According to HSE03, the Ga2Mg3Pd3 (001) surface [Cmcm] (6.5 Å film) (remark: doubtful: it includes the strain energy of another functional's geometry) has a surface energy of 0.95 J/m2.

According to PET-OMat-S (machine-learned potential), the (100) surface of PdAg3 [Pmmn] (11.6 Å film) has a surface energy of 0.83 J/m2.

At the r²SCAN level, the AgAl3Ni2 (110) surface [P4/mmm] (6.1 Å film) shows a surface energy of 1.47 J/m2.

According to LDA, the In2Ir3V (110) surface [P4/mmm] (4.1 Å film) (remark: doubtful: it includes the strain energy of another functional's geometry) has a surface energy of 2.15 J/m2.

At the r²SCAN level, the MnNbRuTi (110) surface [P4mm] (6.4 Å film) (remark: doubtful) shows a surface energy of 2.46 J/m2.

At the PET-OMat-S (machine-learned potential) level, the cesium copper tribromide (100) surface [I4/mmm] (3.7 Å film) shows a surface energy of 0.11 J/m2.

According to optB86b-vdW, the (100) surface of ScRu2P2 [I4/mmm] (6.0 Å film) (remark: doubtful: it includes the strain energy of another functional's geometry) has a surface energy of 2.22 J/m2.

According to HSE06, the (10-10) surface of SrAl [P63/mmc] (11.6 Å film) (remark: doubtful: it includes the strain energy of another functional's geometry) has a surface energy of 0.83 J/m2.

At the MACE-MPA-0 (machine-learned potential) level, the Ca2Ga2LaZn2 (11-20) surface [R-3m] (11.1 Å film) shows a surface energy of 0.83 J/m2.

According to PET-MAD-S 1.6 (machine-learned potential), the (11-20) surface of Ru3RhPt2 [P3m1] (5.4 Å film) has a surface energy of 2.85 J/m2.

According to r²SCAN, the Ba3Pd4Zn4 (001) surface [I-43m] (7.9 Å film) has a surface energy of 0.84 J/m2.

According to MS-PBEl, the (11-20) surface of Mg2NiSi [P63/mmc] (10.2 Å film) (remark: doubtful: it includes the strain energy of another functional's geometry) has a surface energy of 1.08 J/m2.